Simulation summary

Within PET-MAD-S 1.6 (machine-learned potential), Na3Ba3AsSb2 (P-62m) is found to have an elastic modulus C44 of 23.60 GPa, a Hill-averaged Poisson ratio of 0.219, a longitudinal wave velocity of the polycrystalline aggregate of 3.545 km/s, a polycrystalline shear wave velocity of 2.127 km/s and a θ_D from the mean sound velocity of 216.5 K.